Simulation summary

r2SCAN meta-GGA gives TiTaSi2 [P-6m2] an average DOS within approximately ±0.4 eV of the Fermi level of 0.457 states/eV per atom.
DFT (PBE) predicts that V_Cu^× in PtCuAl3 [P-3m1] (supercell of 30 atoms) has an average DOS within approximately ±0.4 eV of the Fermi level of 0.201 states/eV per atom.
DFT (PBEsol) gives Hf-site vanadium (site 1 of 6) in Hf2CN [Pm] (16.7% V doping) an average DOS within approximately ±0.4 eV of the Fermi level of 0.313 states/eV per atom.
r2SCAN meta-GGA gives a neutral Mo vacancy (next to 2 Mo, 1 S and 5 Te) in a sheet of Mo4SSeTe6 (24-atom cell) an average DOS within approximately ±0.4 eV of the Fermi level of 0.347 states/eV per atom.
PBE+D3(BJ) predicts that Ag_Cd in CdSnP2 [R3m] (1 of 7 replaced) has an average DOS within approximately ±0.4 eV of the Fermi level of 0.191 states/eV per atom.
rev-vdW-DF2 gives I substituting for Te (next to 1 Hf and 2 Ta) in HfTaTe4 [P2/m] (12.5% I) (remark: doubtful: the cells may differ in a second way, such as a distortion that only some of them made, so their differences needn't come from the stated change) an average DOS within approximately ±0.4 eV of the Fermi level of 0.484 states/eV per atom.
r2SCAN meta-GGA gives V_N^× in Mn2NH [R-3m] (supercell of 28 atoms) an average DOS within approximately ±0.4 eV of the Fermi level of 0.499 states/eV per atom, a spin polarization P close to the Fermi level of -0.24 %, a total magnetization of the cell of 40.85 μ_B and a max. atomic spin moment ms of 2.831 μ_B.
DFT-LDA predicts that P_C (next to 2 Hf and 4 Ta) in HfTaC2 [P4/mmm] (1 of 16 replaced) has an average DOS within approximately ±0.4 eV of the Fermi level of 0.250 states/eV per atom.
r2SCAN meta-GGA predicts that IrPt2Ni5Si8 [Pm] has an average DOS within approximately ±0.4 eV of the Fermi level of 0.248 states/eV per atom.
DFT (PBEsol) predicts that Zr_Ti^× in ordered Zr0.5Ti0.5Si2 [Amm2] (supercell of 30 atoms) has an average DOS within approximately ±0.4 eV of the Fermi level of 0.266 states/eV per atom.
DFT (PBE) gives N_i^× in fcc Ir (supercell of 27 atoms) an average DOS within approximately ±0.4 eV of the Fermi level of 0.936 states/eV per atom.
DFT (PBEsol) predicts that Pb_Ag (site 1 of 2) in Ag3Sb [Pmmn] (4.17% Pb doping) has an average DOS within approximately ±0.4 eV of the Fermi level of 0.268 states/eV per atom.
DFT (PBEsol) predicts that CsCl-type CaHg has an average DOS within approximately ±0.4 eV of the Fermi level of 0.587 states/eV per atom, a free-carrier plasma energy averaged over all directions of 6.396 eV and a ρ × λ (directional average) of 10.63 10⁻¹⁶ Ω m².
RPBE predicts that a sheet of TiBr3 (remark: doubtful) has an average DOS within approximately ±0.4 eV of the Fermi level of 0.756 states/eV per atom and a spin polarization P close to the Fermi level of 99.77 %.
PBE+D3(BJ) gives NbW2MoSe8 [Pmm2] an average DOS within approximately ±0.4 eV of the Fermi level of 0.265 states/eV per atom.
r2SCAN meta-GGA predicts that In3Sn [I4/mmm] has an average DOS within approximately ±0.4 eV of the Fermi level of 0.447 states/eV per atom.